Simulation summary

Crystal & Space group & Case & Theory & Remark & Result \\
\hline
amorphous In-Ga-Zn oxide (In:Ga:Zn = 5:1:3) & - & O atom (bonded to 1 In and 3 Zn; 3.88 Å from the defect) at interstitial H (charge -1; as a hydroxyl; nearest metals In at 2.3 Å, Zn at 2.5 Å, In at 2.5 Å, In at 2.7 Å and Zn at 3.0 Å) & HSE06 on r²SCAN geometries & such values missed their lab check; a learned potential made the glass; metals trap two of the electrons, and in HSE06 such forms are almost never as stable as charge +1; includes a lasting rearrangement of the glass & C_Q (e²qQ/h) of ¹⁷O 3.72 MHz \\
rhombohedral indium gallium zinc oxide & R3m & point defect Nb(In), ordered model, charge +2, no free-carrier scattering, 1e20 defects/cm³ & HSE06 (partly with r²SCAN force constants) + T-matrix and Boltzmann transport & the same calculation in r2SCAN missed its lab check on dopants that give free carriers; the change in the bonds probably reaches beyond the atoms calculated; the real, disordered material conducts heat much less well & average defect scattering rate of 3 THz phonons from mass contrast alone 9.6 ns⁻¹ \\
polar orthorhombic (Pca2_1) Hf0.5Zr0.5O2, Gd on 12.5% of cation sites, Si on 6.25% of cation sites, compensating O vacancies on 3.12% of O sites & - & stress-free, one quasi-random Hf13Zr13Gd4Si2O62 cell & r²SCAN+rVV10 & a more distorted form of the stress-free polar phase is lower & volumetric mass density 7.882 g/cm^3; effective polar optical phonon frequency 281 cm^-1 \\
uncharged 180° domain wall in SnS-type SiTe monolayer & - & started between two rows, two walls per 6 cells & r²SCAN+rVV10 & not checked against measurements; the gap closes, so it's sensitive to the k-mesh; the wall may be at a saddle, and functionals differ widely & wall line energy γDW (negative values indicate a preference for stripes) 95.56 meV/Å \\
amorphous indium gallium zinc oxide with an atomic ratio of In:Ga:Zn = 2:3:1 & - & In atom (neighbours O at 2.11, 2.16, 2.17, 2.17, 2.27 and 2.36 Å; nearest metal In at 3.02 Å; 4.2 Å from the defect) at an O vacancy holding one H (charge 0; as H on metal; the missing O was bonded to 1 In and 2 Ga; nearest metals Ga at 1.7 Å, In at 2.2 Å, Ga at 2.4 Å, Ga at 3.4 Å and Ga at 3.8 Å) & r²SCAN & not checked against measurements; a learned potential made the glass; this method's Ga and In couplings were 30 to 70% too small in two measured radicals; the isotropic part lacks core polarization; this form is never the stable one in HSE06 & Fermi contact term for ¹¹⁵In 92.8 MHz; ¹¹⁵In A-tensor principal value (smallest by absolute value) 90.1 MHz; ¹¹⁵In hyperfine interaction along the principal axis of second-strongest coupling 90.3 MHz; largest-magnitude principal value of the ¹¹⁵In hyperfine tensor 98.0 MHz \\
a-SiO2 surface, F surface density 4.1 nm⁻² & - & ligand transfer F* + Ga(CH3)3 → CH3* + GaF(CH3)2, which hands CH3 to a top Si atom (originally bonded to 3 O and 1 F), 1.45 nm² cell & ωB97M-V//r²SCAN+rVV10 with a CCSD(T) cluster correction & not checked against measurements; one patch of a glass that a learned potential made; the surface is metastable, as it has a lower form & reactant adsorption energy before reaction (negative means binding) -0.61 eV; E_rxn, isolated reactants to isolated products 0.16 eV; ΔE from separated reactants to adsorbed products, prior to desorption -0.40 eV; desorption energy of the product molecule 0.56 eV \\
CH3NH2(ads) → CH2NH2(ads) + H(ads) on RuAl(110) with mixed Al/Ru termination & - & - & r²SCAN+rVV10//rev-vdW-DF2 & the same calculation in rev-vdW-DF2 missed its lab check; the slab's lower magnetic state isn't used & Ea from the adsorbed reactant 0.67 eV; transition-state energy relative to the gas-phase reactant -0.69 eV \\
interstitial H in non-crystalline In-Mg oxide of metal ratio In:Mg = 5:1 & - & charge -1, with H bonded to In at 1.75 Å, Mg at 2.42 Å, and 2.51 Å from the nearest O & r²SCAN & a learned potential made the glass; this method's wavenumbers just missed their lab check & ω_max of H (harmonic) 1678 cm^-1; net charge on H by Bader partitioning -0.44 e \\